r2SCAN run on Ta transport along the coincidence interface of Rh(111) with SiO₂(0001) (α-quartz, O-terminated), domain-matched at 13:4 surface unit cells, 13.9° twist, SiO₂ carrying strains of -1.5% and -1.5% (remark: this method missed its lab check; an idealized interface) finished: excess energy of Ta on a substitutional site over the most favorable Ta configuration there = 0.00 eV, ΔE(Ta_Rh–V_Rh) vs. the lowest-energy Ta configuration there = 0.96 eV